DFT results

At the r2SCAN+U level, triclinic MnV(PO$_{4}$)$_{2}$F$_{2}$ (P$\bar{1}$, no. 2) shows an electron effective mass of 2.10 m_e. At the r2SCAN+rVV10 level, KLiInBr3 (P21/m) shows an electron effective mass of 1.80 m_e. At the r²SCAN level, orthorhombic NaEuAsS$_{4}$ (Ama2, no. 40) shows an electron effective mass of 1.20 m_e. According to r²SCAN, Zn3MnS4 (P-43m) has an electron effective mass of 0.28 m_e.